Computed values

With r²SCAN+U, we obtain for Ni2O3 (Ia-3) a Ni 3d electron count per atom (filled states) of 8.0, a mean energy of the filled nickel 3d states measured from the Fermi level of -3.74 eV, an O 2p electron count per atom (filled states) of 5.0 and a mean energy of the filled oxygen 2p states measured from the Fermi level of -3.97 eV. Calculations on SSc6Te2 (C2/m) with DFT (r2SCAN) yield a Sc 3d electron count per atom (filled states) of 2.0, a mean energy of the filled scandium 3d states measured from the Fermi level of -1.59 eV, a Te 5s electron count per atom (filled states) of 1.7, a mean energy of the filled tellurium 5s states measured from the Fermi level of -12.86 eV, a Te 5p electron count per atom (filled states) of 4.5 and a mean energy of the filled tellurium 5p states measured from the Fermi level of -4.65 eV.